In experiments on AsTi (P63/mmc), a = 3.64, c = 12.05 Å (B_i). AsTi (P63/mmc, no. 194) was studied in PBE, where its unit-cell edge length a equals 3.653 Å and its lattice constant c equals 12.09 Å.

Substitutional Cl on the Se site (6-fold site) in paraguanajuatite (Bi2Se3) (4.76% Cl) was studied in PBE+D3(BJ), where its unit-cell edge length a equals 4.168 Å, its lattice constant c equals 28.49 Å, its mean dopant–neighbour distance over the 6 closest atoms equals 3.150 Å and its ΔV/V (per-atom volumes) equals 1.345 %.

Within PBE, substitutional Li on the Mg site (site 2 of 3) in CdMg (P3m1, no. 156) (8.33% Li) is found to have a unit-cell edge length a of 3.243 Å, a lattice constant c of 14.61 Å, a mean dopant–neighbour distance over the 12 closest atoms of 3.148 Å and a ΔV/V (per-atom volumes) of -0.921 %.

Within PBEsol, Ba2SnTiO6 (Fm-3m) is found to have a unit-cell edge length a of 8.116 Å.

Ga2AsSb (P3m1) was studied in PBE, where its unit-cell edge length a equals 4.224 Å and its lattice constant c equals 6.960 Å.

Within PBEsol, substitutional In on the Si site in orthorhombic PtSi (25% In) is found to have a unit-cell edge length a of 5.758 Å, a unit cell dimension b of 3.609 Å, a lattice constant c of 6.133 Å, a mean dopant–neighbour distance over the 8 closest atoms of 2.761 Å and a ΔV/V (per-atom volumes) of 6.965 %.

Within PBE, CMgNi3 (R-3m, no. 166) is found to have a unit-cell edge length a of 5.400 Å and a lattice constant c of 6.615 Å.

Within r²SCAN, substitutional Pb on the Zr site (3-fold site) in MoN2Zr (P-6, no. 174) (16.7% Pb) is found to have a unit-cell edge length a of 5.339 Å, a lattice constant c of 5.797 Å, a mean dopant–neighbour distance over the 3 closest atoms of 2.421 Å and a ΔV/V (per-atom volumes) of 2.262 %.

AlIn2GaAs4 (P-42m) was studied in r²SCAN, where its unit-cell edge length a equals 5.875 Å and its lattice constant c equals 5.912 Å.

Within PBE, PrSbTe (P4/nmm) is found to have a unit-cell edge length a of 4.372 Å, a lattice constant c of 9.442 Å, a mass density of 7.183 g/cm3, an average nearest-neighbor distance ⟨dNN⟩ of 3.171 Å and a shortest interatomic distance of 3.091 Å.

Within r²SCAN, W4Mo3N7 (P-6m2) is found to have a unit-cell edge length a of 2.862 Å and a lattice constant c of 20.17 Å.

Within PBE, substitutional Ge on the Mn site in a sheet of Bi2MnTe4 (1 in 4) is found to have a unit-cell edge length a of 4.341 Å, a geometric thickness (center to center of the outermost atoms) of 10.91 Å, a mean dopant–neighbour distance over the 6 closest atoms of 2.998 Å and a per-atom area change ΔA/A0 of 0.382 %.